Li2NbSe2 [P-4m2] by SevenNet-0 (machine-learned potential) -> formation energy per atom -0.61 eV atom⁻¹
zincblende aluminium phosphide [No. 216] by PBE+D3 -> volume 20.5 Å^3/atom
zinc silicon nitride [No. 187] by DFT (LDA) -> mean density of states in a window of roughly ±0.2 eV centred on E_F 0.271 states/eV per atom, average band velocity magnitude at E_F 5.139 10⁵ m/s, second-order elastic constant C11 346.7 GPa, second-order elastic constant C12 374.6 GPa, second-order elastic constant C13 3.96 GPa, second-order elastic constant C33 157.5 GPa
CuGaSSe [No. 156], biaxially strained by +0.5% in the (11-20) plane by DFT-PBE -> lattice parameter along the a axis 3.947 Å, c-axis lattice parameter 6.444 Å, crystallographic density D_x 4.689 g/cm3, average nearest-neighbor distance 2.360 Å, distance from gallium to the closest atom in its first coordination shell 2.390 Å, first-shell Ga bond distance (max.) 2.483 Å
NaLiLu2O4 [I-4m2] by MACE-MPA-0 (machine-learned potential) -> bulk modulus 106 GPa
MoRu [No. 187], biaxially strained by +1.2% in the (0001) plane by r2SCAN+SOC -> mean density of states in a window of roughly ±0.2 eV centred on E_F 0.916 states/eV per atom, average band velocity magnitude at E_F 4.895 10⁵ m/s, ΔE vs. the undeformed cell 7.401 meV per atom, mean in-plane stress (negative in compression) 6.822 GPa
BiSb3Te6 [No. 160], +2.4% uniaxial strain parallel to [1-100] by PET-MAD-S 1.6+D3(BJ) (machine-learned potential) -> volume 33.6 Å^3/atom
BaCuAlH6 [No. 216] by revTPSS -> mean density of states in a window of roughly ±0.2 eV centred on E_F 0.053 states/eV per atom